With LDA, we obtain for Pt3SrP (space group P4mm, no. 99) a density of states within about 0.2 eV of the Fermi level of 0.550 states/eV per atom.
Calculations on ordered Sn0.5Ge0.5 (space group Pmna, no. 53) (+2% uniaxial strain parallel to [010]) with BLYP yield a density of states within about 0.2 eV of the Fermi level of 0.103 states/eV per atom.